First-principles data

orthorhombic In3AgY2 (Fmmm) / r2SCAN meta-GGA / d_NN(Ag–In) 2.74 Å / d_NN(Y–In) 3.30 Å